Simulation summary

Q: What does PBE0-D3(BJ)/SMD//B3LYP-D4 with 12 explicit outer waters give for the aqueous equilibrium [Cu(NH3)4(H2O)]²⁺ + NH3 ⇌ [Cu(NH3)5]²⁺ + H2O (remark: the same calculation in ωB97M-V/SMD missed its lab check; the method's mean absolute error on like measurements is 2.2 log units)?
A: The log10 of the binding constant at 25 °C is 1.7.

Q: What does PBE0-D3(BJ)/SMD//B3LYP-D4 with 12 explicit outer waters give for the aqueous-phase ligand exchange [Co(H2O)6]²⁺ + HPO4²⁻ → [Co(HPO4)(H2O)5] + H2O (ligand, in any protonation state: phosphate) (remark: the same calculation in ωB97M-V/SMD missed its lab check; the method's mean absolute error on like measurements is 2.2 log units)?
A: The log10 of the binding constant at 25 °C is 6.0.

Task: estimate the ωB97M-V/SMD//B3LYP-D4 with 12 explicit outer waters plus a DLPNO-CCSD(T) correction found without them result for ZrF4(H2O)4(aq) + F⁻ = ZrF5(H2O)⁻ + 3 H2O (remark: the same calculation in ωB97M-V/SMD missed its lab check; the method's mean absolute error on like measurements is 2.3 log units).
Answer: log10 of the binding constant at 25 °C 5.6

Q: What does ωB97M-V/SMD//B3LYP-D4 with 12 explicit outer waters give for the aqueous equilibrium [Ru(H2O)6]³⁺ + C2H3N ⇌ [Ru(C2H3N)(H2O)5]³⁺ + H2O (ligand, in any protonation state: acetonitrile) (remark: this method missed its lab check; the method's mean absolute error on like measurements is 1.8 log units)?
A: The log10 of the binding constant at 25 °C is 5.4 and the standard Gibbs energy of reaction at 25 °C is -30.6 kJ/mol.

Task: estimate the ωB97M-V/SMD//B3LYP-D4 with 12 explicit outer waters plus a DLPNO-CCSD(T) correction found without them result for the reaction [Cd(H2O)7]²⁺ + Cl⁻ ⇌ [CdCl(H2O)5]⁺ + 2 H2O in aqueous solution (remark: the same calculation in ωB97M-V/SMD missed its lab check; the method's mean absolute error on like measurements is 2.3 log units).
Answer: log10 of the binding constant at 25 °C 5.6

Q: What does DLPNO-CCSD(T)/CBS//B3LYP-D4 plus ωB97M-V/SMD solvation with no outer waters give for [Ru(H2O)6]^2+ + C3H4N2 <=> [Ru(C3H4N2)(H2O)5]^2+ + H2O (aqueous) (ligand, in any protonation state: imidazole) (remark: the same calculation in ωB97M-V/SMD missed its lab check; the method's mean absolute error on like measurements is 9.5 log units)?
A: The log10 of the binding constant at 25 °C is 10.2.

Task: estimate the ωB97M-V/C-PCM//B3LYP-D4 with no outer waters result for [Ga(HO2)2(H2O)4]⁺(aq) + HO2⁻(aq) ⇌ [Ga(HO2)3(H2O)2](aq) + 2 H2O (ligand, in any protonation state: peroxide) (remark: the same calculation in ωB97M-V/SMD missed its lab check).
Answer: log10 of the binding constant at 25 °C 22.9

Task: estimate the PBE0-D3(BJ)/SMD//B3LYP-D4 with 12 explicit outer waters result for the aqueous equilibrium [Mn(H2O)6]³⁺ + F⁻ ⇌ [MnF(H2O)5]²⁺ + H2O (remark: the same calculation in ωB97M-V/SMD missed its lab check; the method's mean absolute error on like measurements is 2.2 log units).
Answer: log10 of the binding constant at 25 °C 5.4

Q: What does DLPNO-CCSD(T)/CBS//B3LYP-D4 plus ωB97M-V/SMD solvation with no outer waters give for the aqueous-phase conversion of [Al(H2O)6]³⁺ to [Al(C4H5NO4)(H2O)3]⁺ by uptake of C4H5NO4²⁻ and loss of 3 H2O (ligand, in any protonation state: L-aspartate) (remark: the same calculation in ωB97M-V/SMD missed its lab check; the method's mean absolute error on like measurements is 9.5 log units)?
A: The log10 of the binding constant at 25 °C is 33.0.

Q: What does LC-ωPBE-D3(BJ)/SMD//B3LYP-D4 with no outer waters give for the aqueous equilibrium [Cu(CN)(H2O)3] + CN⁻ ⇌ [Cu(CN)2(H2O)2]⁻ + H2O (ligand, in any protonation state: cyanide) (remark: the same calculation in ωB97M-V/SMD missed its lab check; the method's mean absolute error on like measurements is 8.8 log units)?
A: The log10 of the binding constant at 25 °C is 15.2.

Q: What does ωB97M-V/SMD//B3LYP-D4 with no outer waters give for the aqueous-phase ligand exchange [Ni(H2O)6]²⁺ + SO4²⁻ → [Ni(SO4)(H2O)5] + H2O (ligand, in any protonation state: sulfate) (remark: this method missed its lab check; the method's mean absolute error on like measurements is 8.1 log units)?
A: The log10 of the binding constant at 25 °C is 10.8 and the standard Gibbs energy of reaction at 25 °C is -61.7 kJ/mol.

Task: estimate the r²SCAN-D4/SMD//B3LYP-D4 with 12 explicit outer waters result for the aqueous equilibrium [Co(H2O)6]²⁺ + C10H12N2O8⁴⁻ ⇌ [Co(C10H12N2O8)(H2O)]²⁻ + 5 H2O (ligand, in any protonation state: ethylenediaminetetraacetate) (remark: the same calculation in ωB97M-V/SMD missed its lab check; the method's mean absolute error on like measurements is 1.9 log units).
Answer: log10 of the binding constant at 25 °C 36.9

Task: estimate the ωB97M-V/SMD//B3LYP-D4 with no outer waters result for the aqueous equilibrium [Mg(H2O)6]²⁺ + HPO4²⁻ ⇌ [Mg(HPO4)(H2O)5] + H2O (ligand, in any protonation state: phosphate) (remark: this method missed its lab check; the method's mean absolute error on like measurements is 8.1 log units).
Answer: log10 of the binding constant at 25 °C 10.8 and standard Gibbs energy of reaction at 25 °C -61.7 kJ/mol

Task: estimate the PBE0-D3(BJ)/SMD//B3LYP-D4 with 12 explicit outer waters result for the aqueous equilibrium [Ni(NO3)2(H2O)4] + NO3⁻ ⇌ [Ni(NO3)3(H2O)3]⁻ + H2O (ligand, in any protonation state: nitrate) (remark: the same calculation in ωB97M-V/SMD missed its lab check; the method's mean absolute error on like measurements is 2.2 log units).
Answer: log10 of the binding constant at 25 °C -1.5

Q: What does ωB97M-V/SMD//B3LYP-D4 with no outer waters give for the complex formation step NH2OH + [Cr(H2O)6]³⁺ ⇌ [Cr(NH2OH)(H2O)5]³⁺ + H2O in aqueous medium (ligand, in any protonation state: hydroxylamine) (remark: this method missed its lab check; the method's mean absolute error on like measurements is 8.1 log units)?
A: The log10 of the binding constant at 25 °C is 6.8 and the standard Gibbs energy of reaction at 25 °C is -38.9 kJ/mol.

Q: What does ωB97M-V/SMD//B3LYP-D4 with no outer waters give for the solution-phase equilibrium C2O4²⁻ + [Cd(H2O)7]²⁺ ⇌ [Cd(C2O4)(H2O)4]⁰ + 3 H2O (solvent: water) (ligand, in any protonation state: oxalate) (remark: this method missed its lab check; the method's mean absolute error on like measurements is 8.1 log units)?
A: The log10 of the binding constant at 25 °C is 12.2 and the standard Gibbs energy of reaction at 25 °C is -69.5 kJ/mol.

Task: estimate the PBE0-D3(BJ)/SMD//B3LYP-D4 with 12 explicit outer waters result for [FeF3(H2O)3] + F⁻ = [FeF4(H2O)2]⁻ + H2O in water (remark: the same calculation in ωB97M-V/SMD missed its lab check; the method's mean absolute error on like measurements is 2.2 log units).
Answer: log10 of the binding constant at 25 °C 1.5

Task: estimate the ωB97M-V/SMD//B3LYP-D4 with no outer waters result for the solution-phase equilibrium HPO4²⁻ + [Cu(H2O)6]²⁺ ⇌ [Cu(HPO4)(H2O)4]⁰ + 2 H2O (solvent: water) (ligand, in any protonation state: phosphate) (remark: this method missed its lab check; the method's mean absolute error on like measurements is 8.1 log units).
Answer: log10 of the binding constant at 25 °C 16.0 and standard Gibbs energy of reaction at 25 °C -91.4 kJ/mol

Task: estimate the r²SCAN-D4/SMD//B3LYP-D4 with 12 explicit outer waters result for SO4²⁻ binding to [Cr(H2O)6]³⁺ in water to give [Cr(SO4)(H2O)5]⁺ with release of H2O (ligand, in any protonation state: sulfate) (remark: the same calculation in ωB97M-V/SMD missed its lab check; the method's mean absolute error on like measurements is 1.9 log units; a structure keeps a stray imaginary mode).
Answer: log10 of the binding constant at 25 °C 7.0

Q: What does PBE0-D3(BJ)/SMD//B3LYP-D4 with 12 explicit outer waters give for the reaction of [In(H2O)6]³⁺ with CH2N5⁻ in water to give [In(CH3N5)(OH)(H2O)4]²⁺ and H2O (ligand, in any protonation state: 5-aminotetrazolate) (remark: the same calculation in ωB97M-V/SMD missed its lab check; the method's mean absolute error on like measurements is 2.2 log units)?
A: The log10 of the binding constant at 25 °C is 5.7.

Task: estimate the PBE0-D3(BJ)/SMD//B3LYP-D4 with no outer waters result for [CoF3(H2O)3] + F⁻ = [CoF4(H2O)2]⁻ + H2O in water (remark: the same calculation in ωB97M-V/SMD missed its lab check; the method's mean absolute error on like measurements is 8.8 log units).
Answer: log10 of the binding constant at 25 °C 12.5

Q: What does ωB97M-V/SMD//B3LYP-D4 with no outer waters give for the aqueous equilibrium [Co(H2O)6]²⁺ + C4H5NO4²⁻ ⇌ [Co(C4H5NO4)(H2O)3] + 3 H2O (ligand, in any protonation state: iminodiacetate) (remark: this method missed its lab check; the method's mean absolute error on like measurements is 8.1 log units)?
A: The log10 of the binding constant at 25 °C is 20.7 and the standard Gibbs energy of reaction at 25 °C is -118.1 kJ/mol.

Task: estimate the PBE0-D3(BJ)/SMD//B3LYP-D4 with no outer waters result for the aqueous equilibrium [In(H2O)6]³⁺ + C2H3O2⁻ ⇌ [In(C2H3O2)(H2O)5]²⁺ + H2O (ligand, in any protonation state: acetate) (remark: the same calculation in ωB97M-V/SMD missed its lab check; the method's mean absolute error on like measurements is 8.8 log units).
Answer: log10 of the binding constant at 25 °C 13.3

Q: What does LC-ωPBE-D3(BJ)/SMD//B3LYP-D4 with no outer waters give for [Ag(H2O)5]⁺(aq) + C2H4NO2⁻(aq) ⇌ [Ag(C2H4NO2)(H2O)3](aq) + 2 H2O (ligand, in any protonation state: glycinate) (remark: the same calculation in ωB97M-V/SMD missed its lab check; the method's mean absolute error on like measurements is 8.8 log units; a structure keeps a stray imaginary mode)?
A: The log10 of the binding constant at 25 °C is 8.3.